RPBE//rev-vdW-DF2 gives SiH4 adsorbed on Si-terminated NbSi2(10-12) precovered with 5.2 I per nm² (1.53 nm² cell) (remark: the same calculation in rev-vdW-DF2 missed its lab check on clean surfaces; the layer rearranges into a higher form than its reference, and a lower one may exist) an E_ads (negative if bound) of 0.31 eV.
optB88-vdW//rev-vdW-DF2 gives CF₂CCHCCF adsorbed on Al/Cu-terminated θ-CuAl₂(101) (remark: the same calculation in rev-vdW-DF2 missed its lab check) an E_ads (negative if bound) of -3.96 eV and a formation energy relative to HF(g), CH₄(g) and H₂(g) of 8.53 eV.